Compound  Symmetry  Case  Theory  Remark  Result
gas-phase reaction Hf(tBu)(OMe)3 → HfH(OMe)3 + Me2C=CH2  -  -  ωB97M(2)//PBE0-D3(BJ)  not checked against measurements  single-step enthalpy barrier at 298 K 153.4 kJ/mol
gaseous NbO(NH2)⁺  -  cation of: amidooxoniobium  ωB97M-V//ωB97X-D3(BJ)  -  ground-state multiplicity 2
dried amorphous SiO2 substrate with exposed, strained silicon sites and 1.4 × 10¹⁴ free OH groups per cm²  -  Si atom (in H5Si2; bonded to 3 H and Si) of reacted Si2H6 (split into H5Si2 (on O) and H (on Si)), areal coverage of 0.69 per square nanometer  PBEsol ΔSCF on r2SCAN+rVV10 geometries  its lab check passed, but had no case like this; one small patch, and a learned potential made the glass; the surface is metastable, as it has a lower form; other products may be lower  Si 2p3/2 XPS peak position on a binding-energy scale zeroed at the adsorbate-free surface's vacuum level and calibrated with one measured line 105.81 eV; EB(Si 2p3/2) − EB(substrate Si 2p3/2) -2.76 eV
slab of GaN(0001) passivated with OH on ¾ of its uppermost Ga atoms and H2O on the remaining ¼, after one-for-one replacement of OH by Br to a coverage of 2.9 Br/nm²  -  removal of one surface atom as GaBr3(g), 1.05 nm² surface cell  rev-vdW-DF2//r2SCAN+rVV10  not checked against measurements; a rebuilt layer, which a real surface needn't reach; an upper bound; the polar slab has an unscreened field; the starting surface has a lower form  removal energy at the easiest site found, with any ligands taken from the surface 4.92 eV
gas-phase dissociation Ru(EtCp)2⁺ → Ru(EtCp) + EtCp⁺  -  -  ωB97M-V//ωB97X-D3(BJ)  not checked against measurements; a ground state's spin is unsure  dissociation energy D_0 6.96 eV
the reaction Mo(cyclo[CCHCHCHCH])(CO)2(NO)* → Mo(CO)2(NO)* + cyclo[CCHCHCHCH]* on Mo(110)  -  -  harmonic transition-state theory on optB88-vdW//rev-vdW-DF2  the same calculation in rev-vdW-DF2 missed its lab check on barriers; the barrier may be far too high, as the path may not begin at the reactant's lowest pose; DFT didn't follow the whole path  log10 of the reverse rate constant in s⁻¹ at 300 °C, per site at unit coverages -7.7
Al-doped β-Ga2O3 (C2/m, 2.5% of Ga sites substituted, 9.5×10²⁰ cm⁻³)  -  periodically repeated neutral dopants, site with 6 O neighbors and point symmetry m, r2SCAN lattice constants of the pristine host, no SOC  HSE06 on r2SCAN geometries  not checked against measurements; another form is close in energy, and other methods may prefer it  ratio of free-carrier concentration in the host bands to dopant concentration 0.00; theoretical HOMO–LUMO gap of the doped supercell over the sampled k-points 4.161 eV
isolated neutral Be–Mn atom pair  -  lowest state found, referenced to the free atoms  scalar-relativistic ωB97M-V  not checked against measurements  interaction energy ΔE_int at 0.8 Å 48.47 eV; interaction energy ΔE_int at 0.9 Å 29.28 eV; interaction energy ΔE_int at 1 Å 18.40 eV; interaction energy ΔE_int at 1.1 Å 12.11 eV; interaction energy ΔE_int at 1.2 Å 8.358 eV; interaction energy ΔE_int at 1.3 Å 5.996 eV
low-density non-crystalline InGaZnO4 (mass density 4.75 g/cm³)  -  O atom (neighbours Ga at 1.81 Å (which has 4 O), In at 2.04 Å (4 O), Zn at 2.40 Å (5 O); 3.43 Å from the defect) at an O vacancy (charge 0; the missing O was bonded to 1 In and 2 Zn; nearest metals In at 2.0 Å, Zn at 2.2 Å, Zn at 2.6 Å, Ga at 3.1 Å and Ga at 3.3 Å)  r2SCAN with a full core hole  such values missed their lab check; a learned potential made the glass; includes a lasting rearrangement of the glass  change in oxygen K-edge X-ray absorption onset energy from that of the same atom without the defect -0.95 eV; shift in the center of gravity of the O K-edge absorption relative to the same atom without the defect -0.23 eV
InGaZnO4:Sb (R3m, 11.1% substitution on the Zn site, [Sb] = 1.4×10²¹ cm⁻³)  -  crystal with separate Ga and Zn layers, neutral dopants in a periodic supercell, undoped r2SCAN lattice parameters, without SOC  HSE06 on r2SCAN geometries  this method missed its lab check  Burstein–Moss shift of the undoped host at the same electron concentration in the rigid-band approximation 1.341 eV; m*_opt (undoped host, rigid bands, same electron concentration) 0.455 mₑ; unscreened plasma energy Ep for an equal density of conduction electrons in the frozen band structure of the undoped crystal 2.03 eV
zero-bias (short-circuit) wurtzite Al0.67Sc0.33N(0001) capacitor with two SrO-terminated SrNbO3(001) contacts  -  8 cation planes thick, ordered alloy with zigzag chains of the rarer cation, cubic perovskite SrNbO3 strained to fit the film, abrupt single-domain model  TASK on r2SCAN+rVV10 geometries  not checked against measurements; an electrode reconstructed; carriers spilled into the film in r2SCAN+rVV10, so barriers and fields reflect a pinned band edge, not the interface  Ez in the film (+z along the out-of-plane polarization) -16.1 MV/cm
the gas-phase dissociative ionization e⁻ + GaMe2(CH2SiMe3) → GaMe2 + CH2SiMe3⁺ (rearranged) + 2 e⁻  -  -  ωB97M-V//ωB97X-D3(BJ)  not checked against measurements  thermochemical reaction threshold ΔE(0 K) 9.65 eV
V_O in the a-HfO2/W(110) stack (two W(110) electrodes, O excess of 6.2 nm⁻²)  -  N = 8.8×10¹³ cm⁻², a-HfO2 site coordinated to 3 Hf, 9.6 Å from the electrode's outermost plane at interface 1  LAK  one site in one model; only metastable here  charge state at the electrode Fermi level 0.00 e
clean Si(100)-p(2×2) surface with asymmetric dimers  -  Al atom (in AlCl2; bonded to 2 Cl, and to Si of the surface) of reacted AlMeCl2 (split into AlCl2 (on Si) and CH3 (on Si)), areal coverage of 0.85 per square nanometer  PBEsol ΔSCF on r2SCAN+rVV10 geometries  not checked against measurements; other products may be lower  core-level Al 2p3/2 binding-energy shift (relative to Al bonded to C and 2 Cl in gaseous AlMeCl2) -1.89 eV
Cl⁻ production by DEA to gas-phase LuCl2 with LuCl as the neutral fragment  -  -  r2SCAN-D4//ωB97X-D3(BJ)  not checked against measurements  thermochemical reaction threshold ΔE(0 K) 1.29 eV
Cl-substituted ZrSi2(021) (Si-terminated, one Si → Cl, site depth 0.4 Å)  -  axes c < a < b  BEEF-vdW on rescaled rev-vdW-DF2 geometries  the same calculation in rev-vdW-DF2 missed its lab check on pure metals  ΔE for host + HCl(g) → host with Cl replacing one Si + ½ H2(g) + Si(s) -1.00 eV; E_segr from a like site at 5.3 Å depth to this site (negative if exothermic) -2.93 eV
F on O's site in amorphous In-Ga-Zn oxide (In:Ga:Zn = 4:1:1)  -  Fermi level at the conduction band minimum, against ½F2 and ½O2  DFT (r2SCAN)  a learned potential made the glass; not checked against measurements; some sites trap no further electrons  standard deviation of the site-dependent formation energy for the charge state q = +1 0.26 eV
amorphous SiOCN with 11% H (modelled as Si40O40N18C10H14)  -  reaction Si-C + H2 → Si-H + H-C of one molecule with one Si-C bond, at one 1.98 Å bond picked for a low product, with the attacked Si bonded to 3 O and 1 C, and the leaving C to 2 H and 2 Si at angles of 101°, 102° and 140° to the bond  transition-state theory on r2SCAN+rVV10  not checked against measurements; the glass is a bond-switching model; other bonds change too; no tunnelling or back reaction  log₁₀(k0/s⁻¹) at 900 °C, with the zero-point term absorbed into the prefactor k0 9.2
[Y(HO2)2(OH)(H2O)3](aq)  -  distorted dodecahedral, singlet, ligand bound by 2 O and 2 OH, protonated at coordinated O ×2; ligand, in any protonation state: peroxide  B3LYP-D4/C-PCM with no outer waters  -  highest harmonic vibrational frequency 3839 cm-1
ScAl7N8  Cm  interstitial Mg, an ordered alloy, with the pure elements as reservoirs  hybrid DFT (HSE06)  a lower state may be missing; not checked against measurements  midgap formation energy 2.82 eV; equilibrium charge state for a mid-gap Fermi level 2 e; E_f(q = +2, EF = E_VBM) -2.55 eV; E_f(q = +1, EF = E_VBM) 2.08 eV
electron-induced ion-pair dissociation of gaseous Ge(SiH3)3 into SiH3⁺ and Ge(SiH3)2⁻  -  -  r2SCAN-D4//ωB97X-D3(BJ)  not checked against measurements  thermochemical reaction threshold ΔE(0 K) 8.59 eV
zinc-blende InP  F-43m  O on P's site, charge -1, no free-carrier scattering, 1e20 defects/cm³  PBEsol (partly with r2SCAN force constants) + T-matrix and Boltzmann transport  the same calculation in r2SCAN missed its lab check on dopants that give free carriers; the defect's scattering is probably a little low; from a small supercell, whose images affect the defect strongly  lattice thermal conductivity reduction at room temperature 50 %; increase in inverse thermal conductivity at room temperature 20 m K/kW
SnF4(001) slab  -  top Sn atom (originally bonded to 6 F) carrying 2 NMe2 (the surface has 2 F fewer), 1.65 nm² surface cell  r2SCAN+rVV10  a state may be metastable  Sn Bader charge 2.50 e; total ligand charge from Bader analysis -0.67 e; outward relaxation of the Sn atom 0.48 angstrom; minimum Sn-surface bond length 2.10 angstrom; CN of Sn to the surface (remaining bonds, excluding ligands) 3
α-Ga2O3  R-3c  C on Ga's site  DD-RSH-CAM  -  C–O nearest-neighbour bond length for charge +1 1.28 angstrom; carbon displacement from the lattice site in the +1 charge state 0.84 angstrom